formula, system, theory, remark, cobalt 2p3/2 core-electron binding energy shift (ΔCEBE) from the same level in the substrate [eV], "Co 2p3/2 XPS shift due to initial-state effects, measured from the substrate's own peak [eV]", relaxation contribution to the Co 2p3/2 chemical shift with respect to the substrate peak [eV]
clean (0001) surface of cobalt, "surface Co atom (bonded to 9 Co, and to Al of the adsorbate; level with the adsorbate-free surface's top heavy atom) beside intact adsorbed AlMe2Cl, adsorbate coverage of 1.19 per nm²", r2SCAN ΔSCF on r2SCAN+rVV10 geometries, "its lab check passed, but had no case like this; partly dissociated, with a bond stretched by over 18%; at best metastable, as a reacted form is lower; about the mean of a spin-split line", -0.03, -0.09, 0.06